With r2SCAN+rVV10, we obtain for CsRb3Pb4Br12 (Pm) (remark: doubtful: it includes the strain energy of another functional's geometry) a formation energy referenced to the Pnma phases of CsPbBr3 and RbPbBr3 of 0.148 meV/atom.